{"formula": "Si(100)-(2×1):Cl with one Cl on each dimer atom", "case": "etch step (*Ge)2SiCl2 + Cl(g) → (*Ge)SiCl3 + *Ge• (Cl• breaking the Si-Ge back bond, from the Si side; once the site has reacted with 1 Cl2; Ge in place of two of the site's Si neighbours), A = 1.18 nm² per surface cell", "xc": "RPBE//r2SCAN+rVV10", "remark": "not checked against measurements; includes the strain of a crowded layer; without the halogen atom's spin-orbit coupling", "E_ads before reaction (negative = bound) [eV]": -0.16}
{"formula": "single-silanol-terminated (101) surface of α-cristobalite SiO₂ with a hydroxyl density of 4.9 nm⁻²", "case": "etch step (*O)2SnF2 + HF(g) → (*O)SnF3···*OH (HF adding across the Sn-O back bond; once the site has reacted with 1 HF; Sn in place of the reacting Si atom; the site also has a dative bond to *OH), 1.63 nm² slab model", "xc": "rev-vdW-DF2//r2SCAN+rVV10", "remark": "not checked against measurements", "adsorption energy E_ads before reaction (negative = exothermic) [eV]": -0.52, "energy change on forming the product from the separated reactants [eV]": -0.65, "energy of reaction from isolated reactants to product at the most favorable site sampled [eV]": -0.74}
{"formula": "H-terminated Ge(110)", "case": "reaction GeCl2(g) + H* → GeHCl2* (insertion in a surface bond) at a surface Ge atom, lateral cell area of 1.36 nm²", "xc": "RPBE//r2SCAN+rVV10", "remark": "not checked against measurements", "E_ads before reaction (negative = bound) [eV]": 0.00, "E(product) − E(separated reactants) [eV]": -0.18}
{"formula": "chlorine-passivated Si₀.₅Ge₀.₅(100)-2×1 surface with a single Cl bonded to every dimer atom", "case": "etch step (*Ge)(*Si)(*SiCl)GeCl + HCl(g) → (*Si)(*SiCl)GeCl2 + *GeH (HCl breaking the Ge-Ge back bond), at the Ge that starts bonded to Cl at 2.16, Si at 2.40, Si at 2.47 and Ge at 2.44 Å, whose 2.44 Å bond breaks, 1.22 nm² cell", "xc": "r2SCAN+rVV10", "remark": "not checked against measurements; one random arrangement of the alloy", "adsorption energy E_ads before reaction (negative = exothermic) [eV]": -0.17, "energy change on forming the product from the separated reactants [eV]": 0.55}
{"formula": "H-terminated Si(001)-(2×1) apart from the reaction site, with one subsurface P atom directly below the reaction site", "case": "reaction Si2H6(g) → SiH3* + SiH3* (dissociative adsorption) at the two atoms of one dimer (bare Si and bare Si), lateral cell area of 2.36 nm²", "xc": "rev-vdW-DF2//r2SCAN+rVV10", "remark": "not checked against measurements", "E_ads before reaction (negative = bound) [eV]": -0.44, "E(product) − E(separated reactants) [eV]": -1.64}
{"formula": "otherwise hydrogen-covered (000-1) face of 4H-SiC", "case": "reaction H(g) + NH2* → NH* + H2(g) (abstraction by a radical) at a surface C atom, H* on a neighboring C, 0.98 nm² periodic cell", "xc": "rev-vdW-DF2//r2SCAN+rVV10", "remark": "not checked against measurements", "adsorption energy E_ads of the reactant (negative = exothermic) [eV]": -0.25, "E_rxn (non-interacting reactants to non-interacting products) [eV]": -0.70, "net energy change for adsorption plus surface reaction, starting from separated reactants and excluding product desorption [eV]": -0.78, "desorption energy of the gas-phase product [eV]": 0.08}
{"formula": "(0001) surface of β-Si₃N₄ terminated by NH₂ (6.0 nm⁻²) and NH (6.0 nm⁻²)", "case": "etch step (*N)2(*NH)SiCl + H2O(g) → (*N)2SiCl(OH)···*NH2 (H2O adding across the Si-N back bond (to *NH)), 1.50 nm² slab model", "xc": "HSE06-D3(BJ)//r2SCAN+rVV10 with a CCSD(T) cluster correction", "remark": "not checked against measurements", "adsorption energy E_ads before reaction (negative = exothermic) [eV]": -0.39}
{"formula": "α-AlF₃(01-12) decorated with a single added AlF₃ unit", "case": "ligand transfer F* + GaCl3 → Cl* + GaFCl2, which hands Cl to the added Al atom (originally bonded to 5 F), A = 1.92 nm² per surface cell", "xc": "RPBE//r2SCAN+rVV10", "remark": "not checked against measurements", "E_ads before reaction (negative = bound) [eV]": -0.42, "energy of the separated products relative to the separated reactants [eV]": 0.63, "energy change from the separated reactants to the products as adsorbed, desorption not included [eV]": 0.26, "product desorption energy [eV]": 0.37}
{"formula": "clean AlN(000-1) surface with aluminum adatoms in a (2×2) arrangement", "case": "reaction Ga(C2H5)3(g) → Ga(C2H5)2* + C2H5* (dissociative adsorption; Ga(C2H5)2 goes to the N rest atom and C2H5 to the Al adatom) at an adatom and the nearest rest atom (bare Al and bare N), lateral cell area of 1.00 nm²", "xc": "RPBE//r2SCAN+rVV10", "remark": "not checked against measurements", "E_ads before reaction (negative = bound) [eV]": -1.18, "E(product) − E(separated reactants) [eV]": -2.34}